1. Mg2Cd2Zn2Te5Se (space group #5): GGA-PBEsol (remark: doubtful) average high-frequency dielectric constant 7.567, direction-averaged n(0) 2.751
2. Ga2Al2PSb2As (space group #5): r²SCAN (remark: doubtful) average high-frequency dielectric constant 10.96, direction-averaged n(0) 3.310
3. Cs2SiAsP (space group Ima2): EV93 average high-frequency dielectric constant 5.292, direction-averaged n(0) 2.300
4. Au2InAlS2Se2 (space group #5), -3% biaxial strain in the (010) plane: GGA-PBEsol average high-frequency dielectric constant 8.658, direction-averaged n(0) 2.942
5. Ca3HgZn2Te6 (calcium mercury zinc telluride) (space group #156): GGA-PBEsol (remark: doubtful) average high-frequency dielectric constant 7.378, direction-averaged n(0) 2.716
6. CdZn5STe3Se2 (space group #8): GGA-PBEsol (remark: doubtful) average high-frequency dielectric constant 8.114, direction-averaged n(0) 2.849
7. Ca4ClF7 (space group #6): r²SCAN+D3(BJ) average high-frequency dielectric constant 2.295, direction-averaged n(0) 1.515
8. Mg2SiS4 (space group #227): r²SCAN average high-frequency dielectric constant 5.287, direction-averaged n(0) 2.299, refractive index difference n_e − n_o 0.000